Calculated properties

Calculations on monoclinic Cs3Rb3Au2Br4 (C2/m) with MS2 (remark: doubtful: it includes the strain energy of another functional's geometry) yield an energy of mixing ΔE_mix (reference states: Rb3AuBr2 and Cs3AuBr2, both in space group Immm) of 4.249 meV per atom.